Computed values

Si dangling orbital (•Si≡Ge2Si) in the near-interface region of HfO2/SiO2 on (001)-oriented Si0.75Ge0.25 strained to the Si lattice, 0.6 Å into the Si0.75Ge0.25 from interface 4, the lower (001) face of Si0.75Ge0.25 against SiO2, total charge 0, reaction: Si-H + H2O → Si-OH + H2 by RPBE (remark: one path at one site in one model; not checked against measurements) → E_rel of the initial state (ref. charge-neutral passivated site alone and free H2O) 0.91 eV, relative energy of the transition structure (zero: neutral passivated defect alone + gaseous H2O) 2.42 eV, FS energy vs. lone neutral passivated center and H2O(g) 0.88 eV
near-interface Si dangling bond with three O back-bonds at SiO2/Si-strained Si0.5Ge0.5(001), 3.6 Å into the amorphous SiO2 from interface 2, total charge 0, reaction: Si-H + H2O → Si-OH + H2 by HSE06 (remark: one path at one site in one model; an end point may not be fully relaxed; not checked against measurements) → E_rel of the initial state (ref. charge-neutral passivated site alone and free H2O) -0.11 eV, relative energy of the transition structure (zero: neutral passivated defect alone + gaseous H2O) 1.43 eV
Ge dangling bond with three Ge back-bonds in the near-interface region of Ge(001) covered by GeO2, 0.9 Å into the Ge from interface 1, total charge 0, reaction: Ge-Cl + H2O → Ge-OH + HCl by HSE06 (remark: one path at one site in one model; not checked against measurements) → E_rel of the initial state (ref. charge-neutral passivated site alone and free H2O) 0.08 eV, relative energy of the transition structure (zero: neutral passivated defect alone + gaseous H2O) 1.01 eV
Si dangling-bond defect (nearest neighbors: two O, one Si) near the Si0.75Ge0.25(110)/SiO2 interface with the Si0.75Ge0.25 epitaxially strained to Si, 1.4 Å into the amorphous SiO2 from interface 1, total charge 0, reaction: Si-Cl + H2O → Si-OH + HCl by r²SCAN (remark: one path at one site in one model; not checked against measurements) → E_rel of the initial state (ref. charge-neutral passivated site alone and free H2O) -0.27 eV, FS energy vs. lone neutral passivated center and H2O(g) -0.30 eV
a Ga dangling bond (backed by three N) near the interface of HfO2 on GaN(0001), 0.7 Å into the GaN from interface 1, the Ga face, (0001), of GaN against HfO2, total charge 0, reaction: Ga-H + H2O → Ga-OH + H2 by HISS (remark: one path at one site in one model; not checked against measurements) → E_rel of the initial state (ref. charge-neutral passivated site alone and free H2O) -0.09 eV, relative energy of the transition structure (zero: neutral passivated defect alone + gaseous H2O) 1.38 eV, FS energy vs. lone neutral passivated center and H2O(g) -0.11 eV
Si dangling-bond trap with three C back-bonds near the nitridated SiO2/4H-SiC interface on the polar faces, 0.7 Å into the 4H-SiC from interface 1, the Si face, (0001), of 4H-SiC against nitrided SiO2, total charge 0, reaction: Si-F + H2O → Si-OH + HF by RPBE (remark: one path at one site in one model; an end point may not be fully relaxed; the path dips below its start; not checked against measurements) → E_rel of the initial state (ref. charge-neutral passivated site alone and free H2O) 1.10 eV
Si dangling bond with three Si back-bonds in the near-interface region of Si(001) covered by HfO2, 0.7 Å into the Si from interface 2, the lower (001) face of Si against HfO2, total charge 0, reaction: Si-H + H2O → Si-OH + H2 by HISS (remark: one path at one site in one model; an end point may not be fully relaxed; not checked against measurements) → E_rel of the initial state (ref. charge-neutral passivated site alone and free H2O) -0.57 eV